compound  system  theory  distance between neighboring atomic planes at the interface of layers 1 and 2 from the bottom [Å]  distance between neighboring atomic planes at the interface of layers 2 and 3 from the bottom [Å]
a 3-layer stack of MoSe2 in AbA BcB CaC stacking  sites lettered from the bottom, anions in capitals  r2SCAN+rVV10  3.248  3.248